wurtz-stannite Cu₂MgSiS₄, substitutional gallium on the magnesium site, substitution level 1/4
functional: OFR2
total magnetic moment per cell: 1 μB
largest local magnetic moment (spin contribution): 0.264 μB

Mg3BN3 (P63/mmc), Rh substituting for Mg (3-fold site), 1 in 24
functional: GGA-PBEsol
remark: doubtful: the moment doesn't fit the electron count, so bands are partly filled on this k-mesh
total magnetic moment per cell: 0.622 μB
largest local magnetic moment (spin contribution): 0.293 μB

rhombohedral Zn₂Hg₂Cd₃S₇ (R3m, no. 160), substitutional phosphorus on the sulfur site (next to 3 Cd and 1 Hg), P doping level: 14.3%
functional: GGA-PBEsol
remark: doubtful
total magnetic moment per cell: 0.102 μB
largest local magnetic moment (spin contribution): 0.050 μB

rhombohedral AlYLa₂O₆ (R3̄, no. 148), substitutional calcium on the yttrium site, substitution level 1/4
functional: BLYP
remark: doubtful
total magnetic moment per cell: 0.230 μB
largest local magnetic moment (spin contribution): 0.011 μB

monoclinic Au₂KRb₃Sb₂ (Pm, no. 6), neutral potassium vacancy, 32-atom simulation cell
functional: r²SCAN
remark: doubtful: the moment doesn't fit the electron count, so bands are partly filled on this k-mesh
total magnetic moment per cell: 0.725 μB
largest local magnetic moment (spin contribution): 0.087 μB

hexagonal TiZnO₃, substitutional rhenium on the titanium site, substitution level 1/8
functional: r2SCAN+D3(BJ)
total magnetic moment per cell: 3 μB

orthorhombic Fe₃O₄ (Amm2, no. 38), substitutional platinum on the iron site (site 1 of 2), substitution level 1/18
functional: HSE03
total magnetic moment per cell: 4 μB
largest local magnetic moment (spin contribution): 4.117 μB

trigonal Pb₃Mg₃P₂TeO₁₄ (P321, no. 150), substitutional titanium on the phosphorus site, substitution level 1/4
functional: GGA-PBEsol
total magnetic moment per cell: 1 μB
largest local magnetic moment (spin contribution): 0.159 μB

rhombohedral Al₄PAsSb₂ (R3m, no. 160), substitutional germanium on the aluminum site (next to 1 As and 3 P), substitution level 1/16
functional: r2SCAN+rVV10
remark: doubtful: the moment doesn't fit the electron count, so bands are partly filled on this k-mesh
total magnetic moment per cell: 0.556 μB
largest local magnetic moment (spin contribution): 0.093 μB

anatase TiO₂, substitutional yttrium on the titanium site, substitution level 1/18
functional: LDA
total magnetic moment per cell: 0.999 μB
largest local magnetic moment (spin contribution): 0.150 μB

trigonal AlIn₅Sb₆ (P3m1, no. 156), neutral lithium interstitial, 36-atom simulation cell
functional: GGA-PBEsol
remark: doubtful
total magnetic moment per cell: 0.106 μB
largest local magnetic moment (spin contribution): 0.010 μB

antifluorite Mg₂Ge, substitutional rhodium on the magnesium site, Rh doping level: 3.12%
functional: r²SCAN
remark: doubtful: the moment doesn't fit the electron count, so bands are partly filled on this k-mesh
total magnetic moment per cell: 1.889 μB
largest local magnetic moment (spin contribution): 0.869 μB

cubic AlAuTi (F4̄3m, no. 216), substitutional scandium on the titanium site, substitution level 1/8
functional: mBJ
total magnetic moment per cell: 1 μB
largest local magnetic moment (spin contribution): 0.096 μB

Ge3Sn2SiN8 (Pm), Sb substituting for Sn (site 1 of 2), 1 in 4
functional: GGA-PBEsol
remark: doubtful: the moment doesn't fit the electron count, so bands are partly filled on this k-mesh
total magnetic moment per cell: 0.777 μB
largest local magnetic moment (spin contribution): 0.180 μB

A-site-ordered perovskite Mn₄Cu₃CaO₁₂, neutral calcium-on-copper antisite, 40-atom simulation cell
functional: r²SCAN
remark: doubtful: the cells may be in different spin or electronic states, so their differences needn't come from the stated change
total magnetic moment per cell: 27 μB
largest local magnetic moment (spin contribution): 2.614 μB

orthorhombic Mn₂CaNAs (Cmcm, no. 63), neutral arsenic vacancy, 30-atom simulation cell
functional: r²SCAN
total magnetic moment per cell: 1 μB
largest local magnetic moment (spin contribution): 3.467 μB

CuH6N2Br (C2/c), Pb substituting for Cu, 1 in 4
functional: LDA
total magnetic moment per cell: 1 μB
largest local magnetic moment (spin contribution): 0.608 μB

orthorhombic Al₂SiO₅ (Pnnm, no. 58), substitutional lead on the aluminum site (5-fold site), substitution level 1/8
functional: LDA
remark: doubtful
total magnetic moment per cell: 0.453 μB
largest local magnetic moment (spin contribution): 0.125 μB

monoclinic Zn₂GeSi₂O₈ (C2/m, no. 12), substitutional antimony on the silicon site, Sb doping level: 10%
functional: GGA-PBEsol
total magnetic moment per cell: 1 μB
largest local magnetic moment (spin contribution): 0.199 μB

tetragonal SnS₂ (I4̄2d, no. 122), substitutional antimony on the tin site, substitution level 1/10
functional: GGA-PBEsol
total magnetic moment per cell: 0.999 μB
largest local magnetic moment (spin contribution): 0.123 μB

monoclinic PtSnS₂Se₂ (C2, no. 5), substitutional iron on the tin site, substitution level 1/4
functional: MS1
total magnetic moment per cell: 4 μB
largest local magnetic moment (spin contribution): 3.323 μB

triclinic GaInBAs₃ (P1, no. 1), substitutional iron on the gallium site (site 2 of 2), substitution level 1/4
functional: GGA-PBEsol
total magnetic moment per cell: 2.908 μB
largest local magnetic moment (spin contribution): 2.303 μB

stannite SnCdCu₂Se₄, substitutional vanadium on the copper site, substitution level 1/8
functional: r²SCAN
remark: doubtful: the moment doesn't fit the electron count, so bands are partly filled on this k-mesh
total magnetic moment per cell: 3.478 μB
largest local magnetic moment (spin contribution): 2.508 μB

Sc2TiVO6 (R3), Hf substituting for Sc (site 2 of 2), 12.5% Hf
functional: LDA+U
remark: not the ground state
total magnetic moment per cell: 13 μB
largest local magnetic moment (spin contribution): 2.425 μB